We ran GLLB-SC on a (100) film of Al2O3 (thickness of about 12 Å, with substitution of the outermost Al by In) and found that its calculated band gap is 5.64 eV.